First-principles data

DFT-PBE predicts that Fe3HfB2 in P6/mmm, #191 (spin polarization neglected) has a theoretical band gap of 0.0 eV.

r2SCAN+rVV10 gives LiAgAl2S4 in P21 a density of 3.03 g/cm³ and a cohesive energy of 4.26 eV/atom.

rev-vdW-DF2 gives AuAgF4 in P4/mbm, #127 a density of 6.99 g/cm³ and an energy above competing phases of 13 meV/atom.

DFT-r2SCAN gives MnVSe2 in P-3m1 a density of 5.71 g/cm³, an energy above competing phases of 17 meV/atom and a cohesive energy of 4.22 eV/atom.

r2SCAN+U predicts that BaNi2F6 in Fm-3m has a largest atomic moment of 1.73 μB, a magnetisation of 0.00 T and a lead of parallel spins over the best other order of -75 meV per magnetic atom.

DFT-PBE predicts that IrSbTe in P2_13, #198 (spin polarization neglected) has a theoretical least direct gap of 1.06 eV.

DFT-HSE06 gives NbNa7SiSe8 in P1, #1 a magnetic moment of 0.0 μB per atom.

r2SCAN+rVV10 predicts that WMgTe2Cl2 in P3m1, #156 has a density of 6.07 g/cm³, an energy above competing phases of 28 meV/atom and a cohesive energy of 4.09 eV/atom.

r2SCAN+rVV10 gives AuPbI3 in R-3, #148 a theoretical band gap of 2.2 eV.

DFT-PBEsol gives In2Tm6B in Fm-3m, #225 (remark: 4f moments left out) a magnetic moment of 0.0 μB per atom.

DFT-PBE gives V3Ti3Sb2 in R32, #155 a magnetic moment of 0.0 μB per atom.

r2SCAN+rVV10 gives PbSr2I6 in R-3m, #166 a density of 4.76 g/cm³, an energy above competing phases of 12 meV/atom and a cohesive energy of 3.27 eV/atom.

rev-vdW-DF2 predicts that YLuO2I2 in P4mm, #99 has a density of 6.58 g/cm³.

derived from PBEsol and from the RPA on formation and cohesion (on PBE's orbitals) gives zinc-blende PdH a correction by the RPA to the formation energy of 0.15 eV per atom.

r2SCAN+U gives MnCsF4 in Pbam, #55 a density of 4.36 g/cm³ and an energy above competing phases of -13 meV/atom.

r2SCAN+rVV10 gives stibnite (Sb2S3) a formation energy of -0.3 eV per atom. In the lab, it shows a formation enthalpy of -141.8 kJ/mol (298 K).